Simulation summary

[DFT (LDA)] Zn4GeSi3N8 (space group P-4), +0.8% biaxial strain in the (110) plane (remark: doubtful): directionally averaged hole effective mass (harmonic mean) = 1.416 m_0
[DFT-PBEsol] CsCl-type NiAl, under biaxial strain of +1.6% in the (110) plane, other dimensions fixed: lowest zone-centre optic mode frequency (negative when imaginary) = 273.4 cm-1